Task: estimate the PBE0-D3(BJ)/SMD//B3LYP-D4 result for the aqueous reaction Si(CH3)3(OSi(OH)3) + HF → Si(OH)(CH3)3 + SiF(OH)3 (undissociated molecules at 1 mol/L in pure water, no explicit solvent) (remark: checked against only a few measurements; the continuum hydrates HF too weakly).
Answer: Δ<sub>r</sub>G(25 °C) -26.6 kJ mol⁻¹

Q: What does PBE0-D3(BJ)/SMD//B3LYP-D4 give for the aqueous reaction Si(NH2)3(OSiH3) + H2O2 → Si(NH2)3(OOH) + SiH3(OH) (undissociated molecules at 1 mol/L in pure water, no explicit solvent) (remark: checked against only a few measurements)?
A: The Δ<sub>r</sub>G(25 °C) is 22.3 kJ mol⁻¹.